Calculated properties

Calculations on a Ga atom (neighbours O at 1.87, 1.91, 1.95, 1.95 and 2.04 Å; nearest metal In at 2.99 Å; 2.52 Å from the defect) at interstitial H (charge +1; as a hydroxyl; nearest metals Ga at 2.4 Å, In at 2.5 Å, Ga at 2.5 Å, In at 2.6 Å and In at 3.3 Å) in amorphous In-Ga oxide (In:Ga = 3:1) with LAK ΔSCF on r2SCAN geometries (remark: not checked against measurements; a learned potential made the glass; without the cell's charged background, about 0.2 eV higher per unit of positive charge) yield a core-level Ga 2p binding-energy shift (relative to its element's mean in the defect-free film) of 0.00 eV.
Calculations on a Pca2_1 Hf<sub>0.5</sub>Zr<sub>0.5</sub>O<sub>2</sub> (100) slab in vacuum (6 cation layers) (polar axis along c, alternating Hf and Zr planes, 4 H<sub>2</sub>O adsorbed per 26 Å² surface cell on each side) with one-shot HSE06 on r2SCAN+rVV10 orbitals and geometries (remark: not checked against measurements; some molecules are loosely bound and turn easily; sensitive to the arrangement of H; the k-mesh can miss a band edge) yield an electron affinity (from the bulk band edge, polarization's positive face) of 0.58 eV and an electron affinity (from the bulk band edge, polarization's negative face) of 0.84 eV.
With CCSD(T)//ωB97X-D3(BJ), we obtain for gaseous B(OMe) (name: methoxoboron) (remark: not checked against measurements) a vertical ionization energy of 9.36 eV and an adiabatic ionization energy of 9.05 eV.
Calculations on one Cr atom on suspended single-layer 1H-MoS<sub>2</sub> with two vertically aligned S vacancies, one per face with r2SCAN+rVV10 (remark: this method missed its lab check) yield a binding energy (at its deepest site, against the free atom, positive if bound) of 2.67 eV, an energy relative to bulk Cr (at its deepest site) of 1.08 eV and an energy relative to an adatom on the pristine sheet (at its deepest site) of -1.30 eV.
Calculations on an O atom (bonded to 1 Ga and 3 Zn; 3.32 Å from the defect) at an O vacancy holding one H (charge +1; as H on metal; the missing O was bonded to 3 In and 1 Zn; nearest metals In at 2.1 Å, In at 2.3 Å, In at 2.4 Å, Zn at 2.4 Å and Zn at 3.0 Å) in a-InGaZnO<sub>4</sub> with r2SCAN meta-GGA (remark: such values missed their lab check; a learned potential made the glass) yield a quadrupole coupling C_Q of ¹⁷O of -2.32 MHz and a field-gradient asymmetry η of 0.63.
Calculations on an inhibitor layer of 1-octanethiol (bound by OctSH → C8H17S* + ½ H2) on bare TiN(100) (1.78 nm² cell) with r2SCAN+rVV10 (remark: this method missed its lab check on layers' densities and losses) yield a reaction energy per added molecule (from 3.9 to 4.5 per nm²) of -1.78 eV and a reaction energy per added molecule (from 4.5 to 5 per nm²) of -1.84 eV.
Calculations on a rutile TiO<sub>2</sub> supercell (8 formula units) containing 1 oxygen vacancy and 2 Al substituting for Ti (lowest arrangement found, (101) film strained 50% of the way to the lattice of IrO2, space group P1, the ideal rutile cell's axes, single domain at 0 K and fixed strain) with DFT-LDA (remark: the same calculation in r2SCAN+rVV10 missed its lab check; undoped rutile TiO2 comes out much too soft) yield a permittivity between fields of ±1 MV/cm (normal to the film) of 58.7, a polarization induced by 1 MV/cm (normal to the film, in the stiffer sense) of 5.03 μC/cm² and an energy density stored at 1 MV/cm (normal to the film, in the stiffer sense) of 2.47 J/cm³.
Calculations on CrB-type CaSi (Cmcm) (r2SCAN structure, axes c < a < b) with HSE06 hybrid DFT yield a mean Fermi velocity of 5.34 ×10⁵ m/s.
With r2SCAN meta-GGA, we obtain for interstitial N in Zr (P63/mmc) (most stable site, N next to 6 Zr) a Bader charge of N of -1.94 e and a Bader volume of N of 11.7 Å³.
With RPBE//rev-vdW-DF2, we obtain for CH2CHC adsorbed on Si/Ti-terminated C54-TiSi2(131) (axes a < b < c) (remark: the same calculation in rev-vdW-DF2 missed its lab check) a formation energy (against CH4(g) and H2(g)) of 3.55 eV.
With DFT-LDA, we obtain for wurtzite-structure AlN containing 4.17 at.% strontium and 4.17 at.% silicon relative to total cations (fully relaxed, single Al<sub>44</sub>Sr<sub>2</sub>Si<sub>2</sub>N<sub>48</sub> SQS) a static permittivity perpendicular to c (at fixed strain) of 8.52 and a static permittivity along c (at fixed strain) of 10.66.
With r2SCAN+rVV10, we obtain for an m-HfO<sub>2</sub> (-101) slab in vacuum (P21/c, 4 cation layers) (clean slab) (remark: not checked against measurements; the film left that phase as it relaxed, and what it became depends on the search; the k-mesh can miss a band edge) an ionisation energy (mean of both faces) of 6.74 eV, an electron affinity (mean of both faces) of 2.02 eV and a calculated band gap (counting any surface states) of 4.71 eV.